{"compound": "Cu2CdZrS2Se2", "space_group": "Fmm2", "method": "WC", "computed band gap [eV]": 0.89}
{"compound": "Heusler Co2MnGa", "space_group": "Fm-3m", "system": "biaxial ε∥ = -1%, (111) plane", "method": "GGA-PBEsol", "density of states within about 0.2 eV of the Fermi level [states/eV per atom]": 0.539, "mean Fermi velocity [10⁵ m/s]": 1.909, "spin polarisation near the Fermi level [%]": 77.69, "largest spin moment on one atom [μB]": 2.614, "energy relative to the unstrained cell [meV/atom]": 3.452, "mean in-plane stress, positive in tension [GPa]": -5.092, "lab value": "unstrained Co2MnGa (L21, Fm-3m): ordered moment 3 μB (for Mn)"}
{"compound": "In2Ga2AsP3", "space_group": "P3m1", "system": "fixed In2Al2AsP3 cell", "method": "DFT-LDA", "remark": "doubtful: the gap is so narrow that the bands may be crossed or inverted", "computed band gap [eV]": 0.10}
{"compound": "CoPdSi", "space_group": "F-43m", "method": "GGA-PBEsol", "density of states within about 0.2 eV of the Fermi level [states/eV per atom]": 0.617, "mean Fermi velocity [10⁵ m/s]": 4.453, "shear modulus (Hill average) [GPa]": 64.02, "Young's modulus (Hill average) [GPa]": 173.0, "elastic constant C11 [GPa]": 327.0, "elastic constant C12 [GPa]": 127.6}
{"compound": "GeSi11", "space_group": "Pmm2", "method": "HLE17", "computed smallest direct gap [eV]": 1.655}
{"compound": "KHI2", "space_group": "R-3m", "method": "r2SCAN meta-GGA", "hole mass (harmonic mean over directions) [m_e]": 1.043}
{"compound": "SrSnV2O8", "space_group": "P-3m1", "system": "biaxial ε∥ = -4.5%, (11-20) plane", "method": "GGA-PBEsol", "energy relative to the unstrained cell [meV/atom]": 22.96, "mean in-plane stress, positive in tension [GPa]": -5.360}
{"compound": "CdAlPSe", "space_group": "R3m", "method": "GGA-PBEsol", "lowest optical phonon at the zone centre (negative if imaginary) [cm⁻¹]": 60.10, "mean electronic relative permittivity": 8.017, "mean lattice thermal conductivity at 300 K [W/(m K)]": 11.31, "lattice thermal conductivity across the c axis at 300 K [W/(m K)]": 12.03, "lattice thermal conductivity along the c axis at 300 K [W/(m K)]": 9.875, "mean lattice thermal conductivity at 300 K with a single isotope of each element [W/(m K)]": 11.68}